First-principles data

polar orthorhombic (Pca21) ZrO2 with Al on 12.5% of the cation sites and compensating vacancies on 3.12% of the O sites, with the dopants clustered on neighbouring sites, stress-free, Zr28Al4O62 cell, single domain, axis 1 the long one and 3 along the polarization as counted from fluorite
functional: r2SCAN+rVV10
electronic (clamped-ion) part of the piezoelectric coefficient e33: 0.53 C m⁻²
internal-relaxation part of the piezoelectric stress coefficient e33: -3.20 C m⁻²
clamped-ion component C33 of the elastic tensor: 432 GPa

gallium-doped wurtzite Zn₀.₆₇Mg₀.₃₃O (4.17% of the cation sites) with 2.08% compensating cation vacancies, fully relaxed, single Zn₂₉Mg₁₆Ga₂O₄₈ SQS, single domain
functional: r2SCAN+rVV10
electronic (clamped-ion) part of the piezoelectric coefficient e33: -0.46 C m⁻²
internal-relaxation part of the piezoelectric stress coefficient e33: 1.98 C m⁻²
clamped-ion component C33 of the elastic tensor: 291 GPa

Ca/W co-substituted Pca2₁ Hf₀.₅Zr₀.₅O₂ (Ca on 3.12% of cation sites, W on 3.12% of cation sites), at zero stress, single quasirandom Hf₁₅Zr₁₅CaWO₆₄ supercell without domain walls, tensor axes: 1 long axis, 3 along P (P = 0 in fluorite)
functional: r2SCAN+rVV10
electronic (clamped-ion) part of the piezoelectric coefficient e33: 0.63 C m⁻²
internal-relaxation part of the piezoelectric stress coefficient e33: -2.23 C m⁻²
clamped-ion component C33 of the elastic tensor: 436 GPa

S-substituted polar orthorhombic HfO₂ (Pca2_1) with S on 1.56% of the anion sites, 0 GPa, relaxed Hf₃₂O₆₃S supercell, single domain, 1-axis on the long axis, 3-axis on the polarization vector as defined from cubic fluorite
functional: r2SCAN+rVV10
electronic (clamped-ion) part of the piezoelectric coefficient e33: 0.60 C m⁻²
internal-relaxation part of the piezoelectric stress coefficient e33: -2.09 C m⁻²
clamped-ion component C33 of the elastic tensor: 443 GPa

polar Pca2₁ phase of Hf₀.₅Zr₀.₅O₂ with 6.25 cat.% Y and Cl on 3.12% of anion sites, at zero stress, single quasirandom Hf₁₅Zr₁₅Y₂O₆₂Cl₂ supercell without domain walls, tensor axes: 1 long axis, 3 along P (P = 0 in fluorite)
functional: r2SCAN+rVV10
electronic (clamped-ion) part of the piezoelectric coefficient e33: 0.59 C m⁻²
internal-relaxation part of the piezoelectric stress coefficient e33: -2.20 C m⁻²
clamped-ion component C33 of the elastic tensor: 415 GPa

polar orthorhombic (Pca21) Hf0.5Zr0.5O2 with Mg on 6.25% of the cation sites and compensating vacancies on 3.12% of the O sites, (111) film at -2% biaxial strain, one quasi-random Hf15Zr15Mg2O62 cell, single domain, axis 1 the long one and 3 along the polarization as counted from fluorite
functional: r2SCAN+rVV10
electronic (clamped-ion) part of the piezoelectric coefficient e33: 0.54 C m⁻²
internal-relaxation part of the piezoelectric stress coefficient e33: -1.79 C m⁻²
clamped-ion component C33 of the elastic tensor: 464 GPa

polar Pca2₁ phase of HfO₂ with 3.12 cat.% Y and H on 1.56% of anion sites, at zero stress, single quasirandom Hf₃₁YO₆₃H supercell without domain walls, tensor axes: 1 long axis, 3 along P (P = 0 in fluorite)
functional: r2SCAN+rVV10
electronic (clamped-ion) part of the piezoelectric coefficient e33: 0.60 C m⁻²
internal-relaxation part of the piezoelectric stress coefficient e33: -1.98 C m⁻²
clamped-ion component C33 of the elastic tensor: 448 GPa

polar orthorhombic (Pca21) ZrO₂ with Sn on 6.25% of the cation sites, coherently strained (111) film, 0% biaxial, disorder represented by one Zr₃₀Sn₂O₆₄ quasirandom cell, single ferroelectric domain, 1-axis long, 3-axis parallel to the fluorite-referenced polarization
functional: r2SCAN+rVV10
electronic (clamped-ion) part of the piezoelectric coefficient e33: 0.64 C m⁻²
internal-relaxation part of the piezoelectric stress coefficient e33: -2.72 C m⁻²
clamped-ion component C33 of the elastic tensor: 424 GPa